Computed values

| compound | space group | system | functional | remark | result |
|---|---|---|---|---|---|
| hydroxylated (101) face of α-cristobalite SiO2 with 4.9 OH nm⁻² present as single silanols | - | band of the Si-O stretch of OH bonded to Si (mixed with the motion of the slab's own bonds; 3 modes per cell) at the reacting site after the step Al-O-H* + HfCl4 → Al-O-HfCl3* + HCl (earlier: AlMe3 monomer binds at O-H and loses Me as CH4, then H2O replaces the grafted group's Me with OH, releasing CH4 (twice)), 1.6 nm² surface cell | PBEsol | such values missed their lab check in r2SCAN+rVV10; the product may have lower forms | harmonic freq. (intensity-weighted avg.) 954 1/cm |
| β-Si3N4(10-10) with 4.5 NH2 and 4.5 NH per nm² | - | band of the symmetric N-H stretch of hydrogen-bonded NH2 bonded to Si (2 modes per cell) at the reacting site before the step N-H* + SiMe3(NMe2) → N-SiMe3* + HNMe2, 1.3 nm² cell | rev-vdW-DF2 | such values missed their lab check in r2SCAN+rVV10 | harmonic freq. (intensity-weighted avg.) 3307 1/cm |
| otherwise H-covered Si(110) | - | band of the bend of SiH bonded to Ge and two Si (2 modes per cell) at the reacting site after the step BH3(g) → BH2* + H* (at two bonded surface atoms (bare Ge and bare Ge)), 1.3 nm² cell | rev-vdW-DF2 | the product may have lower forms | harmonic freq. (intensity-weighted avg.) 606 1/cm |
| polar orthorhombic HfO2 | Pca21, orthorhombic | Ta(Hf)-H(i) pair, charge -3, C1 symmetry, local vibrational mode: the 2nd highest of 3 | RPBE at r2SCAN's lattice | - | harm. freq. 1287 1/cm |
| amorphous InGaZnO4 with 6.9 OH per nm² | - | band of the rock of CH3 bonded to Al (the lower in wavenumber of 2 such; 2 modes per cell) at the reacting site after the step O-H* + AlMe3 → O-AlMe2* + CH4, 1.2 nm² cell | r2SCAN+rVV10 | such values missed their lab check in r2SCAN+rVV10; one small patch, and a learned potential made the glass; the product may have lower forms | harmonic freq. (intensity-weighted avg.) 602 1/cm; harmonic frequency ω of the deuterated analog (D for H) 458 1/cm |